compound, symmetry, system, theory, calculated band gap [eV], experimental value
InScN2, P3m1, -, HSEsol, 2.4, -
WMo, Amm2, +0.75% uniaxial strain along [010], r²SCAN, 0.0, -
LiCa4GaAs4, "Cm, No. 8", -, revPBE, 0.3, -
K2SnBr6, P21/c, -0.5% biaxial strain in the (001) plane, r2SCAN+rVV10, 2.2, -
ordered Ga0.5Al0.5N, "P3m1, No. 156", P3m1 order with 17% unlike pairs, GGA-PBEsol, 2.6, -
B4N3P, "Cm, No. 8", -1.5% biaxial strain in the (001) plane, optB88-vdW, 1.1, -
B2O3, "R-3c, No. 167", -, PBE0@PBE, 7.4, B2O3 (amorphous): optical gap 7.2 eV (UV absorption edge)
Hf2ZrO6, "P-3m1, No. 164", -, r²SCAN, 4.1, -
AlB2N3, "Fmm2, No. 42", at 1 GPa, rev-vdW-DF2, 2.1, -
PbSnSbCl, "R3m, No. 160", -, WC, 0.0, -
TiSn2SSe5, "P3m1, No. 156", -, HSE03, 0.5, -
ordered ZrSi0.5Ge0.5, "Pmmm, No. 47", -, LDA+SOC, 0.0, -
PbCa3O4, "C2/m, No. 12", -, GGA-PBE, 2.6, -
K2Na2OCl2, "I4/mmm, No. 139", on the lattice of K2Na2OBr2, HSE06@PBE, 2.7, -
ordered Zr0.5Ti0.5TaIr2Si2, "Pm, No. 6", -1% biaxial strain in the (001) plane, GGA-PBE, 0.0, -
Li2S, Fm-3m, on the lattice of Li2Se, GGA-PBE, 3.5, -
GeSiO4, P21, +3% uniaxial strain along [100], HSE06@PBE, 5.9, -
NbW3S3Se5, Cm, -0.5% uniaxial strain along [001], PBE+D3(BJ), 0.0, -
PbSiC2, "R3m, No. 160", -3% biaxial strain in the (0001) plane, rSCAN, 0.4, -
Hf2ZrSiO8, Pmm2, on the lattice of Hf2ZrTiO8, GGA-PBEsol, 1.4, -
ZrPtS4, "P2/m, No. 10", -3% biaxial strain in the (100) plane, PBE+rVV10L, 0.4, -
ordered Ga2Sn0.5Si0.5O5, "Amm2, No. 38", -, GGA-PBEsol, 2.3, -
ordered GaSb0.5As0.5, "P3m1, No. 156", P3m1 order with 38% unlike pairs, GGA-PBE, 0.0, "GaSb0.5As0.5 (alloy, F-43m): band gap 0.81 eV"
In2Si2O7, Fd-3m, at 6 GPa, HSE03, 3.6, -